Simulation summary

We ran PBEsol on Nb2MoSi2 [P4/mbm, no. 127] and found that its density of states within about 0.4 eV of the Fermi level is 0.629 states/eV per atom. When a (010) slab of YbBr2 [Pnnm, no. 58] (16.9 Å thick film) is calculated with HSE06 (remark: doubtful: two programs disagree under PBEsol; 4f levels left out), the theoretical smallest direct gap is 5.644 eV. When a mercury dopant on an indium site (Hg_In) (next to 6 Cu and 6 In) in CuIn [C2/m, no. 12] (1 out of 15) is calculated with r2SCAN, the substitution energy is 0.06 eV. When neutral arsenic on the silicon site (As_Si) in Nb5SiAs2 [C2/c, no. 15] (32-atom cell, chemical potentials of the pure elements) is calculated with PBEsol (remark: doubtful: it relaxed to a cell whose proportions differ from the given one's by over 8%), the formation energy is 0.83 eV. We ran PET-OMat-S (machine-learned potential) on Ag2InSe2S [Cc, no. 9] and found that its formation energy is -0.26 eV per atom. When LaCuO3 [R-3c] is calculated with PBEsol, the density of states within about 0.4 eV of the Fermi level is 0.264 states/eV per atom. When a neutral sulfur vacancy defect (Vac_S) (next to 1 Cd and 3 Zn) in CdZn2S3 [R3m, no. 160] (24-atom cell, chemical potentials of the pure elements) is calculated with r²SCAN+D3(BJ)-ATM, the formation energy is 3.86 eV. We ran r2SCAN on a (101) slab of Sr3Co2O4Cl2 [I4/mmm, no. 139] (3.8 Å thick film) and found that its density of states within about 0.2 eV of the Fermi level is 0.265 states/eV per atom, its spin polarisation near the Fermi level is -100 % and its largest spin moment on one atom is 2.418 μB. When a nickel dopant on a copper site (Ni_Cu) in NpCu2Ge2 [I4/mmm, no. 139] (1 out of 10) is calculated with LDA (remark: doubtful: it includes the strain energy of another functional's geometry), the substitution energy is -0.53 eV. We ran PET-OMat-S (machine-learned potential) on a zinc dopant on an indium site (Zn_In) in Ti2In [I4/mmm, no. 139] (1 out of 9) and found that its substitution energy is 0.14 eV. We ran r2SCAN on CaCu2Zn2 [I4/mmm] and found that its lattice constant a is 4.105 Å and its lattice constant c is 10.26 Å. We ran r2SCAN on neutral aluminum on the silicon site (Al_Si) in CoAl6Si2 [P31m, no. 157] (supercell of 27 atoms) and found that its density of states within about 0.4 eV of the Fermi level is 0.242 states/eV per atom. We ran HSE06 on a zinc dopant on an aluminum site (Zn_Al) in Zr3Ta2AlC2 [P3m1, no. 156] (1 out of 4) and found that its density of states within about 0.4 eV of the Fermi level is 0.502 states/eV per atom. We ran PET-OMat-S (machine-learned potential) on MgZrNi2Bi2 [I-42d, no. 122] and found that its formation energy is -0.34 eV per atom. When a (110) slab of BSi2P [I-42d, no. 122] (12.3 Å thick film) is calculated with PBEsol, the surface energy is 1.85 J/m². When a niobium dopant on a hafnium site (Nb_Hf) in ordered Hf0.5Zr0.5N [Pmmn, no. 59] (1 out of 8) is calculated with r2SCAN, the density of states within about 0.4 eV of the Fermi level is 0.260 states/eV per atom.